Calculated properties

r2SCAN gives an O atom (bonded to 3 Ga; 2.92 Å from the defect) at an O vacancy (charge +2; the missing O was bonded to 3 Ga; nearest metals Ga at 1.7 Å, Ga at 2.1 Å, Ga at 2.7 Å, Ga at 2.7 Å and In at 3.3 Å) in amorphous InGaZnO4 (cooled at 3 K/ps) (remark: not checked against measurements; a learned potential made the glass; includes a lasting rearrangement of the glass; without the cell's charged background, about 0.2 eV higher per unit of positive charge; with the core hole its sign may differ) an O 1s binding energy shift without final-state effects, relative to the O average in the defect-free film of 0.20 eV and an initial-state contribution to the O 1s binding energy shift, referenced to the same atom with no defect present of -0.01 eV.